First-principles data

With r2SCAN+rVV10, we obtain for C7H13N3 (P-1) an electron density of states mass of 1.7 m_e, an effective density of conduction states at 300 K of 5.4e+19 per cm³, a distance to the next conduction band of 0.43 eV, a hole mass of 3.3 m_e, a hole density of states mass of 3.3 m_e and an effective density of valence states at 300 K of 1.5e+20 per cm³.